First-principles data

crystal, case, method, remark, result
gaseous tBu, name: tert-butyl radical, G0W0@ωB97X-D3(BJ)//ωB97X-D3(BJ), not checked against measurements, "negative of the energy of occupied level 1 relative to vacuum, counted from the highest, degenerate levels grouped 7.4 eV; negative of the energy of occupied level 2 relative to vacuum, counted from the highest, degenerate levels grouped 12.3 eV; negative of the energy of occupied level 3 relative to vacuum, counted from the highest, degenerate levels grouped 13.3 eV; negative of the energy of occupied level 4 relative to vacuum, counted from the highest, degenerate levels grouped 13.6 eV; negative of the energy of occupied level 5 relative to vacuum, counted from the highest, degenerate levels grouped 13.8 eV; negative of the energy of occupied level 6 relative to vacuum, counted from the highest, degenerate levels grouped 14.8 eV"
gaseous SeMePh, name: methyl(phenyl)selenium, G0W0@ωB97X-D3(BJ)//ωB97X-D3(BJ), -, "negative of the energy of occupied level 1 relative to vacuum, counted from the highest, degenerate levels grouped 7.8 eV; negative of the energy of occupied level 2 relative to vacuum, counted from the highest, degenerate levels grouped 9.3 eV; negative of the energy of occupied level 3 relative to vacuum, counted from the highest, degenerate levels grouped 10.0 eV; negative of the energy of occupied level 4 relative to vacuum, counted from the highest, degenerate levels grouped 11.0 eV; negative of the energy of occupied level 5 relative to vacuum, counted from the highest, degenerate levels grouped 12.0 eV; negative of the energy of occupied level 6 relative to vacuum, counted from the highest, degenerate levels grouped 12.4 eV"
gaseous NBr3, name: nitrogen tribromide, G0W0@ωB97X-D3(BJ)//ωB97X-D3(BJ), -, "negative of the energy of occupied level 1 relative to vacuum, counted from the highest, degenerate levels grouped 9.8 eV; negative of the energy of occupied level 2 relative to vacuum, counted from the highest, degenerate levels grouped 10.6 eV; negative of the energy of occupied level 3 relative to vacuum, counted from the highest, degenerate levels grouped 11.0 eV; negative of the energy of occupied level 4 relative to vacuum, counted from the highest, degenerate levels grouped 12.0 eV; negative of the energy of occupied level 5 relative to vacuum, counted from the highest, degenerate levels grouped 14.4 eV; negative of the energy of occupied level 6 relative to vacuum, counted from the highest, degenerate levels grouped 15.6 eV"
gaseous SiF2(SMe), name: difluoro(methanethiolato)silicon, G0W0@ωB97X-D3(BJ)//ωB97X-D3(BJ), not checked against measurements, "negative of the energy of occupied level 1 relative to vacuum, counted from the highest, degenerate levels grouped 9.1 eV; negative of the energy of occupied level 2 relative to vacuum, counted from the highest, degenerate levels grouped 10.1 eV; negative of the energy of occupied level 3 relative to vacuum, counted from the highest, degenerate levels grouped 10.4 eV; negative of the energy of occupied level 4 relative to vacuum, counted from the highest, degenerate levels grouped 12.1 eV; negative of the energy of occupied level 5 relative to vacuum, counted from the highest, degenerate levels grouped 12.6 eV; negative of the energy of occupied level 6 relative to vacuum, counted from the highest, degenerate levels grouped 13.7 eV"
gaseous InMe(NMe2), name: (dimethylamido)(methyl)indium, G0W0@ωB97X-D3(BJ)//ωB97X-D3(BJ), not checked against measurements, "negative of the energy of occupied level 1 relative to vacuum, counted from the highest, degenerate levels grouped 7.4 eV; negative of the energy of occupied level 2 relative to vacuum, counted from the highest, degenerate levels grouped 7.8 eV; negative of the energy of occupied level 3 relative to vacuum, counted from the highest, degenerate levels grouped 9.7 eV; negative of the energy of occupied level 4 relative to vacuum, counted from the highest, degenerate levels grouped 10.3 eV; negative of the energy of occupied level 5 relative to vacuum, counted from the highest, degenerate levels grouped 12.1 eV; negative of the energy of occupied level 6 relative to vacuum, counted from the highest, degenerate levels grouped 12.6 eV"
gaseous NbF5(SMe2), name: (dimethyl sulfide)pentafluoroniobium, G0W0@ωB97X-D3(BJ)//ωB97X-D3(BJ), not checked against measurements, "negative of the energy of occupied level 1 relative to vacuum, counted from the highest, degenerate levels grouped 10.7 eV; negative of the energy of occupied level 2 relative to vacuum, counted from the highest, degenerate levels grouped 12.7 eV; negative of the energy of occupied level 3 relative to vacuum, counted from the highest, degenerate levels grouped 13.9 eV; negative of the energy of occupied level 4 relative to vacuum, counted from the highest, degenerate levels grouped 14.0 eV; negative of the energy of occupied level 5 relative to vacuum, counted from the highest, degenerate levels grouped 14.6 eV; negative of the energy of occupied level 6 relative to vacuum, counted from the highest, degenerate levels grouped 15.1 eV"
gaseous As(OMe), name: methoxoarsenic, G0W0@ωB97X-D3(BJ)//ωB97X-D3(BJ), not checked against measurements, "negative of the energy of occupied level 1 relative to vacuum, counted from the highest, degenerate levels grouped 8.4 eV; negative of the energy of occupied level 2 relative to vacuum, counted from the highest, degenerate levels grouped 8.9 eV; negative of the energy of occupied level 3 relative to vacuum, counted from the highest, degenerate levels grouped 11.1 eV; negative of the energy of occupied level 4 relative to vacuum, counted from the highest, degenerate levels grouped 11.5 eV; negative of the energy of occupied level 5 relative to vacuum, counted from the highest, degenerate levels grouped 12.0 eV; negative of the energy of occupied level 6 relative to vacuum, counted from the highest, degenerate levels grouped 14.1 eV"
gaseous ZnEt(NEt2), name: (diethylamido)(ethyl)zinc, G0W0@ωB97X-D3(BJ)//ωB97X-D3(BJ), -, "negative of the energy of occupied level 1 relative to vacuum, counted from the highest, degenerate levels grouped 7.6 eV"
gaseous MoOCl(OtBu), name: (tert-butoxo)chlorooxomolybdenum, G0W0@ωB97X-D3(BJ)//ωB97X-D3(BJ), not checked against measurements, "negative of the energy of occupied level 1 relative to vacuum, counted from the highest, degenerate levels grouped 8.4 eV; negative of the energy of occupied level 2 relative to vacuum, counted from the highest, degenerate levels grouped 9.1 eV; negative of the energy of occupied level 3 relative to vacuum, counted from the highest, degenerate levels grouped 11.1 eV; negative of the energy of occupied level 4 relative to vacuum, counted from the highest, degenerate levels grouped 11.2 eV; negative of the energy of occupied level 5 relative to vacuum, counted from the highest, degenerate levels grouped 11.4 eV; negative of the energy of occupied level 6 relative to vacuum, counted from the highest, degenerate levels grouped 11.5 eV"
gaseous Cu(acac)(py), name: (acetylacetonato)(pyridine)copper, G0W0@ωB97X-D3(BJ)//ωB97X-D3(BJ), not checked against measurements, "negative of the energy of occupied level 1 relative to vacuum, counted from the highest, degenerate levels grouped 6.8 eV; negative of the energy of occupied level 2 relative to vacuum, counted from the highest, degenerate levels grouped 7.6 eV; negative of the energy of occupied level 3 relative to vacuum, counted from the highest, degenerate levels grouped 8.0 eV; negative of the energy of occupied level 4 relative to vacuum, counted from the highest, degenerate levels grouped 8.2 eV; negative of the energy of occupied level 5 relative to vacuum, counted from the highest, degenerate levels grouped 9.5 eV; negative of the energy of occupied level 6 relative to vacuum, counted from the highest, degenerate levels grouped 10.1 eV"
gaseous NbCl2, name: niobium dichloride, G0W0@ωB97X-D3(BJ)//ωB97X-D3(BJ), not checked against measurements, "negative of the energy of occupied level 1 relative to vacuum, counted from the highest, degenerate levels grouped 8.5 eV; negative of the energy of occupied level 2 relative to vacuum, counted from the highest, degenerate levels grouped 8.8 eV; negative of the energy of occupied level 3 relative to vacuum, counted from the highest, degenerate levels grouped 12.0 eV; negative of the energy of occupied level 4 relative to vacuum, counted from the highest, degenerate levels grouped 12.2 eV; negative of the energy of occupied level 5 relative to vacuum, counted from the highest, degenerate levels grouped 12.5 eV; negative of the energy of occupied level 6 relative to vacuum, counted from the highest, degenerate levels grouped 13.9 eV"
gaseous IF6, name: iodine hexafluoride, G0W0@ωB97X-D3(BJ)//ωB97X-D3(BJ), not checked against measurements, "negative of the energy of occupied level 1 relative to vacuum, counted from the highest, degenerate levels grouped 11.0 eV; negative of the energy of occupied level 2 relative to vacuum, counted from the highest, degenerate levels grouped 15.9 eV; negative of the energy of occupied level 3 relative to vacuum, counted from the highest, degenerate levels grouped 16.5 eV; negative of the energy of occupied level 4 relative to vacuum, counted from the highest, degenerate levels grouped 16.8 eV; negative of the energy of occupied level 5 relative to vacuum, counted from the highest, degenerate levels grouped 17.5 eV; negative of the energy of occupied level 6 relative to vacuum, counted from the highest, degenerate levels grouped 17.6 eV"
gaseous ClOF, name: fluorooxochlorine, G0W0@ωB97X-D3(BJ)//ωB97X-D3(BJ), -, "negative of the energy of occupied level 1 relative to vacuum, counted from the highest, degenerate levels grouped 10.9 eV; negative of the energy of occupied level 2 relative to vacuum, counted from the highest, degenerate levels grouped 13.5 eV; negative of the energy of occupied level 3 relative to vacuum, counted from the highest, degenerate levels grouped 15.4 eV; negative of the energy of occupied level 4 relative to vacuum, counted from the highest, degenerate levels grouped 17.8 eV; negative of the energy of occupied level 5 relative to vacuum, counted from the highest, degenerate levels grouped 17.9 eV; negative of the energy of occupied level 6 relative to vacuum, counted from the highest, degenerate levels grouped 19.1 eV"
gaseous Mg(NEtMe)2, name: bis(ethylmethylamido)magnesium, G0W0@ωB97X-D3(BJ)//ωB97X-D3(BJ), -, "negative of the energy of occupied level 1 relative to vacuum, counted from the highest, degenerate levels grouped 7.4 eV"
gaseous SnCl2, name: tin dichloride, G0W0@ωB97X-D3(BJ)//ωB97X-D3(BJ), -, "negative of the energy of occupied level 1 relative to vacuum, counted from the highest, degenerate levels grouped 10.3 eV"
gaseous Ni(MeCp)2, name: bis(methylcyclopentadienyl)nickel, G0W0@ωB97X-D3(BJ)//ωB97X-D3(BJ), not checked against measurements, "negative of the energy of occupied level 1 relative to vacuum, counted from the highest, degenerate levels grouped 6.7 eV; negative of the energy of occupied level 2 relative to vacuum, counted from the highest, degenerate levels grouped 8.5 eV; negative of the energy of occupied level 3 relative to vacuum, counted from the highest, degenerate levels grouped 8.5 eV; negative of the energy of occupied level 4 relative to vacuum, counted from the highest, degenerate levels grouped 8.8 eV; negative of the energy of occupied level 5 relative to vacuum, counted from the highest, degenerate levels grouped 8.9 eV; negative of the energy of occupied level 6 relative to vacuum, counted from the highest, degenerate levels grouped 9.3 eV"